Computed values

Crystal; System; Functional; Remark; Ionisation energy [eV]
tin(IV) sulfide; sheet, +0.75% biaxial strain in its plane; PBE+D3(BJ); -; 6.8
ordered Hf₀.₅Zr₀.₅S₂; sheet, +0.8% uniaxial strain along a shortest lattice vector; DFT-LDA; -; 6.5
GaIn₅Se₆; sheet, +0.75% biaxial strain in its plane; DFT (PBEsol); doubtful; 5.9
ordered In₀.₇₅Ga₀.₂₅Te; sheet, +1.5% biaxial strain in its plane; HSE06 hybrid DFT; -; 5.7
ZrSSe; sheet; r2SCAN+rVV10; doubtful; 6.3
ordered Hf₀.₅Zr₀.₅Se₂; sheet, +3% uniaxial strain along a shortest lattice vector; HSE06 hybrid DFT; -; 5.9
gallium(II) telluride; sheet, -2.4% biaxial strain in its plane; DFT-LDA; -; 5.3
CrPS4; sheet, +0.5% biaxial strain in its plane; DFT (PBE); -; 5.8
SnGeRhVTe6; sheet, +2.4% biaxial strain in its plane; DFT (PBE); doubtful; 5.0
Ga₃As₂N; sheet, on the lattice of Ga3P2N; r2SCAN meta-GGA; -; 4.9
CaI2; sheet; HSE06@PBE; -; 7.4
SnSSe; sheet, +0.75% uniaxial strain in its plane, at right angles to a shortest lattice vector; DFT (PBE); -; 6.1
W₃S₅Se; sheet; PW91; doubtful; 5.5
Sc₂Se₂Te; sheet, +1.2% biaxial strain in its plane; DFT (PBEsol); -; 5.7
Al₃TeSeS; sheet; r2SCAN meta-GGA; -; 5.9
GaIn₄AlS₆; sheet, on the lattice of AlIn4GaSe6; DFT (PBEsol); doubtful; 5.9